| formula | space group | functional | reflectance at a wavelength of 450 nm [%] | reflectance at a wavelength of 550 nm [%] | reflectance at a wavelength of 633 nm [%] | reflectance at a wavelength of 650 nm [%] |
|---|---|---|---|---|---|---|
| Ir$_{2}$Pt | #71 | r2SCAN | 75 | 75 | 76 | 76 |
| GaIn$_{3}$Pt | #12 | r2SCAN | 72 | 73 | 72 | 72 |
| CaAu6Zn6 | Immm | r2SCAN | 73 | 73 | 76 | 77 |
| Se$_{3}$SiY$_{4}$ | #65 | r2SCAN | 26 | 29 | 26 | 25 |
| Ag$_{5}$La$_{4}$Ru$_{2}$ | #10 | r2SCAN | 51 | 54 | 55 | 55 |
| Ir$_{2}$Mg$_{5}$Y | #71 | r2SCAN | 54 | 61 | 63 | 64 |
| Ca6PdAg | I4/mmm | r2SCAN | 52 | 74 | 78 | 78 |
| BiSc$_{4}$SeTe$_{2}$ | #10 | r2SCAN | 33 | 30 | 34 | 34 |